HSE06 run on orthorhombic strontium calcium zinc arsenide SrCaZnAs2 (Cmc2_1), +0.8% biaxial strain in the (100) plane finished: lowest zone-center optical phonon frequency (negative if imaginary) = 77.89 1/cm
SevenNet-0 (machine-learned potential) run on monoclinic SnPbGe3Si3 (Pm), +0.8% biaxial strain in the (001) plane finished: lowest zone-center optical phonon frequency (negative if imaginary) = 41.22 1/cm
rVV10 run on dehydroxylated pyrophyllite (Al2Si4O11) (P-1), +1.5% uniaxial strain along [010], other dimensions held finished: lowest zone-center optical phonon frequency (negative if imaginary) = 89.93 1/cm
r²SCAN run on orthorhombic Pb2Ge3C (Imm2) finished: lowest zone-center optical phonon frequency (negative if imaginary) = 23.84 1/cm
HISS run on rhombohedral Zn2BiSbO6 (R-3) finished: lowest zone-center optical phonon frequency (negative if imaginary) = -61.06 1/cm
PBEsol run on rhombohedral Pb4SSeTe2 (R3m) finished: lowest zone-center optical phonon frequency (negative if imaginary) = 34.76 1/cm
PET-MAD-S 1.6 (machine-learned potential) run on tetragonal Sn5S2Se3 (I4/mmm), on the lattice of Pb5S2Se3 finished: lowest zone-center optical phonon frequency (negative if imaginary) = -109.3 1/cm
PBEsol run on trigonal Ga3AlAsSb3 (P3m1), -3% uniaxial strain along [11-20], other dimensions held finished: lowest zone-center optical phonon frequency (negative if imaginary) = 34.51 1/cm
PET-OMAD-S (machine-learned potential) run on monoclinic TiTaAl6 intermetallic (C2/m) finished: lowest zone-center optical phonon frequency (negative if imaginary) = 145.2 1/cm
PBEsol run on LaBiO4 (I41/a) finished: lowest zone-center optical phonon frequency (negative if imaginary) = 46.89 1/cm
BEEF-vdW run on anatase TiO2 (I4_1/amd) finished: lowest zone-center optical phonon frequency (negative if imaginary) = 103.4 1/cm
PBEsol run on tetragonal hafnium platinum copper silicide HfPtCuSi2 (I-4m2) finished: lowest zone-center optical phonon frequency (negative if imaginary) = 88.44 1/cm